Simulation summary

Q: What does HSE06 give for a Bi-for-Sb substitution (Bi_Sb) (4-fold site) in Ca₂Rh₄InSb₃ (No. 21) (1 in 9)?
A: The density of states within about 0.4 eV of the Fermi energy is 0.444 states/eV per atom.

Q: What does r2SCAN give for Nb₅Cr₄Fe (No. 123)?
A: The net magnetization is 0.3 μB/atom.

Q: What does PET-OMat-S (machine-learned potential) give for the BaPd₂Au(101̄0) surface (No. 166) (6.7 Å film)?
A: The surface formation energy is 0.9 J/m2.

Q: What does HSE06 give for a nanosheet of Cu₂MoSe₄?
A: The E_vac − E_VBM is 5.9 eV.

Task: estimate the HISS result for the TiIr₂RhAl₄(112̄0) surface (No. 166) (4.3 Å film) (remark: not the ground state).
Answer: spin polarization ratio near the Fermi energy -10.50 % and highest spin moment of any atom 0.814 μB

Q: What does r2SCAN give for WAl₃ (No. 12)?
A: The density of states within about 0.4 eV of the Fermi energy is 0.152 states/eV per atom.

Task: estimate the r2SCAN result for a Zn-for-Cu substitution (Zn_Cu) in CuHg₂InS₄ (No. 31) (1 in 4).
Answer: unit-cell parameter a 8.045 Å, lattice parameter b 7.098 Å, c lattice constant 6.702 Å, doped-site bond distance d_avg, averaged over the 4 nearest neighbours 2.358 Å and lattice volume change on a per-atom basis 1.663 %

Task: estimate the OFR2 result for Zr₂PdGa (No. 123) (remark: doubtful).
Answer: average vF 3.817 10⁵ m/s

Q: What does HSE06 give for a neutral S vacancy (next to 3 Cr and 1 Zn) in MnZnCr4S8 (F-43m) (28-atom cell, from the pure elements) (remark: doubtful: it includes the strain energy of another functional's geometry)?
A: The defect formation enthalpy ΔHf is 3.8 eV.

Task: estimate the r2SCAN result for a neutral O interstitial defect (Oᵢ) in Si₃C (No. 63) (32-atom cell).
Answer: density of states within about 0.4 eV of the Fermi energy 0.078 states/eV per atom

Q: What does PBEsol give for a neutral Si interstitial in Si11C (Pmm2) (48-atom cell)?
A: The maximum displacement of a host atom from its unrelaxed position is 1.083 Å.

Task: estimate the r2SCAN result for CoPt₅Cu₄ (No. 123).
Answer: mean atomic volume 13 Å^3/atom